Calculated properties

[GGA-PBEsol] Cl6CsMoNa [P312], -1.2% (0001) biaxial strain: density of states within about 0.2 eV of the Fermi level = 0.805 states/eV per atom, spin polarisation near the Fermi level = 100 %, largest spin moment on one atom = 1.427 μB, energy relative to the unstrained cell = 0.489 meV/atom, mean in-plane stress, positive in tension = -0.215 GPa
[TASK] Ge3Ti2Zn [Amm2], +2% biaxial strain in (100), no Poisson relaxation: density of states within about 0.2 eV of the Fermi level = 0.452 states/eV per atom